## interstitial O near the interface of Al2O3 on Al0.25Ga0.75N(0001), 4.8 Å into the Al0.25Ga0.75N from interface 1, the Ga face, (0001), of Al0.25Ga0.75N against Al2O3, bonded to 2 Al + 2 Ga at charge +2, bonded to 3 Al at charge -2
TASK results
remark: one site in one model; includes a wider rearrangement of the stack; the defect moves or rebonds away from this site; the same calculation in HSE06 missed its lab check
(+2/0) charge transition level above the VBM of Al$_{0.25}$Ga$_{0.75}$N: 0.82 eV
(0/-2) charge transition level above the VBM of Al$_{0.25}$Ga$_{0.75}$N: 2.59 eV

## N vacancy near the interface of SiO$_2$ deposited on the polar faces of Al$_{0.25}$Ga$_{0.75}$N, in Al$_{0.25}$Ga$_{0.75}$N, 5.8 Å from interface 2 (Al$_{0.25}$Ga$_{0.75}$N (000-1), N face, against SiO$_2$), 2 Al + 2 Ga neighbours
r2SCAN results
remark: one site in one model; a metastable level in HSE06; includes a wider rearrangement of the stack; not converged with the cell's size; an unsure charge correction; the same calculation in HSE06 missed its lab check
(+3/+2) charge transition level above the VBM of Al$_{0.25}$Ga$_{0.75}$N: 0.33 eV

## Ga-site vacancy close to the interface of Si$_3$N$_4$ on the polar Al$_{0.25}$Ga$_{0.75}$N faces, IF 1, metal-face (0001) Al$_{0.25}$Ga$_{0.75}$N against Si$_3$N$_4$, depth 5.8 Å in Al$_{0.25}$Ga$_{0.75}$N, NN: 4 N
HSE06 results
remark: one site in one model; this method missed its lab check
(0/-1) charge transition level above the VBM of Al$_{0.25}$Ga$_{0.75}$N: 1.60 eV
E$_{CBM}$(Al$_{0.25}$Ga$_{0.75}$N) − ε(0/-1): 2.12 eV
ε(0/-1) − E$_{VBM}$, a-Si$_3$N$_4$: 0.77 eV
trap level (0/-1) below E$_C$ of a-Si$_3$N$_4$: 3.67 eV
(-1/-2) charge transition level above the VBM of Al$_{0.25}$Ga$_{0.75}$N: 1.96 eV
E$_{CBM}$(Al$_{0.25}$Ga$_{0.75}$N) − ε(-1/-2): 1.77 eV